Crystal	Symmetry	Functional	Fermi-level density of states [per eV per atom]
ScNbAl2	P4/mmm, No. 123	r2SCAN meta-GGA	0.72
Ba8In2Ga	C2/m, No. 12	r2SCAN meta-GGA	0.53
Sr2AgIn8	P4/mmm, No. 123	r2SCAN meta-GGA	0.50
Ni8AlGe2	C2/m	r2SCAN meta-GGA	0.74
PdTi3S6	P-31c, No. 163	r2SCAN meta-GGA	0.29
Sc5Cu4In	P4/mmm, No. 123	r2SCAN meta-GGA	0.66
Ba2PdIn2	C2/m, No. 12	r2SCAN meta-GGA	0.74
Ag2InTeSe4	I-4m2	r2SCAN meta-GGA	0.28
Ni2GaSe3	Cc, No. 9	r2SCAN meta-GGA	0.11
FeNi9Ge2	P4/mmm, No. 123	r2SCAN meta-GGA	0.44
SnTa3Te6	P63/mcm, No. 193	r2SCAN+rVV10	0.38
rock-salt holmium phosphide	-	r2SCAN meta-GGA	0.080
ZrMnFe	Pm, No. 6	r2SCAN meta-GGA	0.62
Ti2AuGa3	Imm2, No. 44	r2SCAN meta-GGA	0.31
Ag4SF3	P2/c, No. 13	r2SCAN meta-GGA	0.45
SrPdSnSi2	I4mm, No. 107	r2SCAN meta-GGA	0.34